First-principles data

* antiperovskite La3AlN: r²SCAN √⟨v_F²⟩ 4.91 10⁵ m/s
* NbMoB4 (Immm): r²SCAN √⟨v_F²⟩ 6.07 10⁵ m/s